Calculations on a Zn atom (neighbours O at 1.80, 1.89 and 2.10 Å; nearest metal Ga at 2.63 Å; 2.49 Å from the defect) at an O vacancy (charge +2; the missing O was bonded to 2 Ga and 2 Zn; nearest metals Zn at 1.8 Å, Zn at 2.5 Å, Ga at 2.5 Å, Ga at 2.6 Å and Zn at 3.5 Å) in low-density a-InGaZnO4 (ρ = 5.24 g/cm³) with r2SCAN (remark: such values missed their lab check; a learned potential made the glass; includes a lasting rearrangement of the glass; the sign means little, as η is near 1) yield an electric quadrupole interaction constant C_Q(⁶⁷Zn) of -48.3 MHz and an asymmetry parameter of the nuclear quadrupole interaction of 0.90.